Computed values

At the PBE0-D3(BJ)//ωB97X-D3(BJ) level, the gas-phase dissociative ionization e⁻ + GaH(OMe)2 → Ga(OMe)2⁺ + H + 2 e⁻ (remark: not checked against measurements) shows a thermochemical threshold energy at 0 K of 10.66 eV. According to PBE0-D3(BJ)//ωB97X-D3(BJ), the gas-phase ion-pair formation e⁻ + SiCl2(NMe3) → SiCl2⁻ + NMe3⁺ + e⁻ (remark: not checked against measurements) has a thermochemical threshold energy at 0 K of 7.47 eV. At the PBE0-D3(BJ)//ωB97X-D3(BJ) level, the gas-phase dissociative ionization e⁻ + IrCl2(NH2) → IrCl2 + NH2⁺ + 2 e⁻ (remark: not checked against measurements) shows a thermochemical threshold energy at 0 K of 13.79 eV. According to r²SCAN-D4//ωB97X-D3(BJ), the formation of the BCl2⁺/CF3⁻ ion pair in electron collisions with free B(CF3)Cl2 molecules (remark: not checked against measurements) has a thermochemical threshold energy at 0 K of 9.90 eV. According to PBE0-D3(BJ)//ωB97X-D3(BJ), the gas-phase dissociative electron attachment e⁻ + PMe → P + CH3⁻ (remark: not checked against measurements) has a thermochemical threshold energy at 0 K of 2.89 eV. According to r²SCAN-D4//ωB97X-D3(BJ), electron-impact dissociative attachment of MoClBr3 gas forming MoBr3 and Cl⁻ (remark: not checked against measurements) has a thermochemical threshold energy at 0 K of 0.13 eV. According to r²SCAN-D4//ωB97X-D3(BJ), the gas-phase dissociative ionization e⁻ + IrCp(PMe3) → IrCp + PMe3⁺ + 2 e⁻ (remark: not checked against measurements) has a thermochemical threshold energy at 0 K of 10.57 eV. According to PBE0-D3(BJ)//ωB97X-D3(BJ), the gas-phase dissociative ionization e⁻ + Ru(MeCp)(NH2) → Ru(NH2) + MeCp⁺ + 2 e⁻ (remark: not checked against measurements; a ground state's spin is unsure) has a thermochemical threshold energy at 0 K of 12.23 eV. According to ωB97M-V//ωB97X-D3(BJ), the gas-phase ion-pair formation e⁻ + Ga(AsH3) → Ga⁻ + AsH3⁺ + e⁻ (remark: not checked against measurements; an atom's spin-orbit lowering may be too small) has a thermochemical threshold energy at 0 K of 9.62 eV. According to CCSD(T)//ωB97X-D3(BJ), CrH⁺ formation from gas-phase CrH2 (e⁻ + CrH2 → CrH⁺ + H + 2e⁻) (remark: not checked against measurements) has a thermochemical threshold energy at 0 K of 9.72 eV. At the r²SCAN-D4//ωB97X-D3(BJ) level, the gas-phase dissociative electron attachment e⁻ + ScH(NHMe)2 → ScH(NHMe) + NHMe⁻ (remark: not checked against measurements) shows a thermochemical threshold energy at 0 K of 3.67 eV. At the ωB97M-V//ωB97X-D3(BJ) level, electron-impact dissociative attachment of Hf(CF3)Cl3 gas forming Hf(CF3)Cl2 and Cl⁻ (remark: not checked against measurements) shows a thermochemical threshold energy at 0 K of 1.82 eV.